{"compound": "monoclinic KAuS3", "space_group": "C2/c", "system": "(001) slab, 3.4 Å thick film", "method": "AM05", "ionization energy [eV]": 4.67}
{"compound": "monoclinic Cd2ZnS2Te", "space_group": "Cm", "system": "(010) slab, 8.3 Å thick film", "method": "BEEF-vdW", "ionization energy [eV]": 5.94}
{"compound": "orthorhombic K2TiF5", "space_group": "Immm", "system": "(100) slab, 4.0 Å thick film", "method": "DFT (PBEsol)", "ionization energy [eV]": 1.57}
{"compound": "orthorhombic Rb2AgTaS4", "space_group": "Fddd", "system": "(010) slab, 16.9 Å thick film", "method": "DFT (PBEsol)", "ionization energy [eV]": 4.87}
{"compound": "orthorhombic strontium peroxide", "space_group": "Immm", "system": "(001) slab, 9.7 Å thick film", "method": "DFT (PBEsol)", "ionization energy [eV]": 3.43}
{"compound": "monoclinic ScBi2AlO6", "space_group": "P21/c", "system": "(010) slab, 8.4 Å thick film", "method": "DFT (PBEsol)", "ionization energy [eV]": 5.52}
{"compound": "orthorhombic TlO4Cl", "space_group": "Pnma", "system": "(001) surface, 7.5 Å film", "method": "r2SCAN meta-GGA", "ionization energy [eV]": 7.67}
{"compound": "tetragonal BeCN2", "space_group": "I-4m2", "system": "(100) slab, 11.8 Å thick film", "method": "DFT-LDA", "ionization energy [eV]": 6.17}